Computed values

Q: What does r2SCAN+D3(BJ) give for HfSn2SiO8 in Immm?
A: The mean electron mass is 0.33 m_e.

Task: estimate the DFT (PBEsol) result for BaYCuSe3 in P21/m.
Answer: mean electron mass 0.47 m_e

Q: What does r2SCAN+rVV10 give for Sn2InSbTe5 in P21?
A: The mean electron mass is 0.35 m_e.

Task: estimate the HSEsol result for K2AuAgO4 in Amm2.
Answer: mean electron mass 1.02 m_e